Simulation summary

1. MgF$_2$(110), ligand transfer F* + SiCl2(CH3)2 → Cl* + SiFCl(CH3)2, which hands Cl to a top Mg atom (originally bonded to 5 F), 1.58 nm² surface cell: r²SCAN+rVV10 Cl-Mg distance at the transition state (a bond that the reaction forms) 2.62 Å, Si-F distance at the transition state (a bond that the reaction forms) 2.30 Å, Si-Cl distance at the transition state (a bond that the reaction breaks) 2.24 Å, lower bound on the transition state's imaginary frequency 107 cm-1